{"compound": "Ag2Zn3SiAs4", "space_group": "Pmma, #51", "method": "r2SCAN", "magnetic moment per atom [μB/atom]": 0.00}
{"compound": "ordered U2Co2Ga0.5Al0.5", "space_group": "P4/m, #83", "method": "r2SCAN", "bulk modulus B [GPa]": 112}
{"compound": "TbFe4Ge2", "space_group": "P42/mnm", "method": "r2SCAN", "bulk modulus B [GPa]": 126}
{"compound": "Ta2NbCo9", "space_group": "R-3m", "system": "(02-21) surface", "method": "r2SCAN", "work function [eV]": 4.70}
{"compound": "MgHg2CoTe4", "space_group": "I-42m", "method": "r²SCAN+rVV10", "density [g/cc]": 6.44, "energy relative to competing phases [meV atom⁻¹]": 66, "cohesive energy of the solid [eV atom⁻¹]": 2.60}
{"compound": "SiTeSe", "space_group": "P21/c", "method": "r²SCAN+rVV10", "formation energy from the elements [eV atom⁻¹]": -0.29}
{"compound": "ordered AlTe0.5S2.5", "space_group": "P3m1, #156", "method": "r²SCAN+rVV10", "volume [Å³ per atom]": 21.6}
{"compound": "BePN2", "space_group": "C2/m, #12", "method": "r2SCAN", "volume [Å³ per atom]": 9.5}